Computed values

| Crystal | Space group | Case | Functional | Result |
|---|---|---|---|---|
| BaCa2Sn | Cmcm | - | PET-OMat-S (machine-learned potential) | average volume per atom 40.3 Å^3/atom |
| AgAl5Ni4 (110) surface | P4/mmm | d_slab = 6.1 Å | LDA | E_vac − EF 4.82 eV |